Simulation summary

| formula | space group | case | functional | remark | result |
|---|---|---|---|---|---|
| trigonal Sn6PdPt2 | P-3m1 | (10-10) facet, 11.8 Å slab | DFT-LDA | - | work function φ 4.62 eV |
| rhombohedral ScK3Cl6 | R-3 | titanium substitutional on scandium, site fraction 1/4 | DFT-LDA | doubtful: it includes the strain energy of another functional's geometry | substitution energy E_sub 2.46 eV |
| HfSTe | P2/m | sheet, 2 layers | r2SCAN+D3(BJ) | - | work function φ 5.03 eV |
| orthorhombic NiPdRhZr | Pmmm | gold substitutional on rhodium, site fraction 1/8 | DFT (PBEsol) | doubtful | net spin magnetisation per cell 0.000 Bohr magnetons |
| monoclinic CdPbI4 | C2/m | two-dimensional crystal, 2L | DFT-LDA | - | CBM depth below vacuum 4.32 eV |
| orthorhombic Al4Au3Ca2Si2 | Cmmm | (110) facet, 8.1 Å slab | MS0 | doubtful: it includes the strain energy of another functional's geometry | surface energy per unit area 1.14 J/m^2 |
| Au4ScCa | - | (110)-oriented slab, about 10 Å thick, with palladium in place of the outermost gold | HSE06 hybrid DFT | - | calculated VBM–CBM gap 0.00 eV |
| orthorhombic Ni5Cr | Amm2 | - | MACE-MPA-0 (machine-learned potential) | - | Hill-averaged shear modulus G_H 88.56 GPa; polycrystalline Young's modulus (Hill) 231.8 GPa; VRH Poisson's ratio 0.309; longitudinal wave velocity of the polycrystalline aggregate 6.058 km s⁻¹; transverse elastic wave velocity in the polycrystal 3.186 km s⁻¹; elastic Debye temperature θ_D 477.5 K |